Simulation summary

reduced-density amorphous InGaZnO4 (ρ = 4.75 g cm⁻³), O atom (bonded to 1 Ga and 2 Zn at 1.83 to 1.92 Å), defect-free, quenched sample 2 | LAK on r²SCAN geometries (remark: such values missed their lab check; a learned potential made the glass) | ¹⁷O quadrupolar coupling constant C_Q: 4.78 MHz